First-principles data

When Rb2LiAlH6 (space group Fm-3m) is calculated with DFT-HSE06, the heat of formation is -0.27 eV per atom.

We ran DFT-PBEsol on SrPdCuZn (space group R3m) and found that its softest optical mode frequency at q = 0 (negative if unstable) is 70.49 cm-1.